Computed values

Within DFT-PBEsol, randomly distributed Ge_Mo substitutional defects in molybdenum (Mo) (space group Im-3m) (defect-to-lattice-site ratio 3.0:100) is found to have a density of states at the Fermi level of 0.56 states/(eV atom).
The Ca-vacancy pair (Ca_B–v_B) in cubic boron nitride (lowest-energy structure on the migration pathway) was studied in DFT-r2SCAN (remark: not checked against measurements), where its relaxation volume (charge -4, Fermi level at the valence band top) equals 20.5 Å³ and its relaxation volume (charge -4, Fermi level at the conduction band bottom) equals 18.3 Å³.
Within DFT-r2SCAN, an O atom (bonded to 3 Al at 1.71 to 1.91 Å; 2.6 Å from the defect's centre; 5.3 Å into the amorphous Al2O3 from the electrode's outer plane) at an O vacancy (3.8 Å into the amorphous Al2O3 from the electrode's outer plane) in a stack of amorphous Al2O3 capacitor with W(110) electrodes and 6.2 excess O atoms per nm² (remark: one small model of the interface; the stack has a lower, rebuilt form; includes a wider rearrangement of the stack; a lower structure may be missing) is found to have a Bader charge of O (ground state) of -1.72 e and a gain of electrons on the atom with a core hole (in the bands within about 1 eV of the Fermi level) of 0.02.
a regular Si atom (as a self-trapping site) near the interface of La-doped HfO2/SiO2 on Si(001) (Si(001)/a-SiO2, lower interface (#4), 2.0 Å into the SiO2, bonded to 4 O) was studied in DFT-HSE06 (remark: one site in one model; shallow levels aren't counted), where its stable charge across the gap of Si equals 0.00 e.